DFT results

IrTa on amorphous SiO2
functional: DFT-r2SCAN
remark: a learned potential made the glass
work of separation W_sep without relaxation: 1.654 J m-2

NbNi gate electrode on a-SiO₂
functional: DFT-r2SCAN
remark: a learned potential made the glass
work of separation W_sep without relaxation: 1.386 J m-2